{"formula": "omega-phase Ti", "case": "ε_[1-100] = +1%, uniaxial", "xc": "EAM (force field)", "strain energy per atom [meV/atom]": 0.659, "uniaxial stress (tension positive) [GPa]": 1.152}